Computed values

Calculations on the gas-phase dissociative ionization e⁻ + ZnH(NMe2) → ZnH⁺ + NMe2 + 2 e⁻ with B2GP-PLYP-D3(BJ)//ωB97X-D3(BJ) (remark: not checked against measurements) yield a thermochemical threshold energy at 0 K of 10.88 eV.

With binary-encounter-Bethe (BEB) theory on Hartree-Fock orbitals with an ωB97M-V threshold, we obtain for gaseous CBr3 (name: tribromomethyl radical) (remark: not checked against measurements) a total electron-impact ionization cross section at 10 eV of 0.220 Å², a total electron-impact ionization cross section at 12 eV of 0.592 Å², a total electron-impact ionization cross section at 15 eV of 2.55 Å², a total electron-impact ionization cross section at 20 eV of 5.81 Å², a total electron-impact ionization cross section at 30 eV of 9.89 Å² and a total electron-impact ionization cross section at 50 eV of 12.8 Å².

Calculations on a vacancy of Ga next to interstitial H in wurtzite GaN [P63mc] (charge -2) with r2SCAN yield a Bader charge of Ga (mean over 2 atoms 3.4 Å from the defect's centre) of 1.61 e and a Bader charge of Ga (mean over 2 atoms 3.5 Å from the defect's centre) of 1.61 e.

With binary-encounter-Bethe (BEB) theory on Hartree-Fock orbitals with an ωB97M-V threshold, we obtain for gaseous InEtCl (name: chloro(ethyl)indium) (remark: not checked against measurements) an electron-impact ionization rate coefficient (Maxwellian electrons, kT = 2 eV) of 5.6e-16 m³/s, an electron-impact ionization rate coefficient (Maxwellian electrons, kT = 3 eV) of 3.7e-15 m³/s, an electron-impact ionization rate coefficient (Maxwellian electrons, kT = 5 eV) of 2.1e-14 m³/s and an electron-impact ionization rate coefficient (Maxwellian electrons, kT = 10 eV) of 9.7e-14 m³/s.